Calculated properties

Within TASK, an O vacancy with added H and F near the interface of monoclinic HfO2(001) on amorphous SiO2 (0.7 Å into the monoclinic HfO2 from interface 1) (remark: one site in one model; a metastable level in HSE06; the same calculation in HSE06 missed its lab check) is found to have a (+2/+1) charge transition level above the VBM of monoclinic HfO2 of 4.60 eV and a (+1/0) charge transition level above the VBM of monoclinic HfO2 of 1.24 eV.